DFT results

Crystal; Space group; Method; Result
monoclinic SrAg2MgF6; P2_1/c; r2SCAN; "average QTAIM charge of Ag 0.76 e; average QTAIM charge of Sr 1.70 e; average QTAIM charge of Mg 1.79 e; average QTAIM charge of F -0.84 e"
tetragonal CaLa2Si2; P4/mbm; r2SCAN; "average QTAIM charge of Ca 1.24 e; average QTAIM charge of La 1.17 e; average QTAIM charge of Si -1.63 e"
orthorhombic La3Mg2Ag; Cmmm; r2SCAN; "average QTAIM charge of La 0.86 e; average QTAIM charge of Mg -0.51 e; average QTAIM charge of Ag -1.54 e"
cubic Y2ZnIn; Fm-3m; r2SCAN; "average QTAIM charge of Y 1.45 e; average QTAIM charge of Zn -1.16 e; average QTAIM charge of In -1.74 e"
Nb4Rh5Bi5; I-4; r2SCAN; "average QTAIM charge of Nb 1.28 e; average QTAIM charge of Rh -1.04 e; average QTAIM charge of Bi 0.01 e"
tetragonal Y3ScAg4; P4/mmm; r2SCAN; "average QTAIM charge of Y 1.59 e; average QTAIM charge of Sc 1.53 e; average QTAIM charge of Ag -1.57 e"
monoclinic La3Cu3Si; C2/m; r2SCAN; "average QTAIM charge of La 1.27 e; average QTAIM charge of Cu -0.92 e; average QTAIM charge of Si -1.05 e"
cubic NpGa3; Pm-3m; r2SCAN; "average QTAIM charge of Np 1.09 e; average QTAIM charge of Ga -0.36 e"
triclinic TlMnPdCl6; P1; r2SCAN+U+rVV10; "average QTAIM charge of Tl 0.79 e; average QTAIM charge of Mn 1.56 e; average QTAIM charge of Pd 0.68 e; average QTAIM charge of Cl -0.51 e"
monoclinic K3Ac2NpS6; C2/m; r2SCAN+rVV10; "average QTAIM charge of K 0.81 e; average QTAIM charge of Ac 2.05 e; average QTAIM charge of Np 1.91 e; average QTAIM charge of S -1.40 e"
rhombohedral BaSr2Pd9; R-3m; r2SCAN; "average QTAIM charge of Ba 1.28 e; average QTAIM charge of Sr 1.34 e; average QTAIM charge of Pd -0.44 e"
Cs3ZnMn2Cl9; R3m; r2SCAN+U+rVV10; "average QTAIM charge of Cs 0.88 e; average QTAIM charge of Zn 1.23 e; average QTAIM charge of Mn 1.44 e; average QTAIM charge of Cl -0.75 e"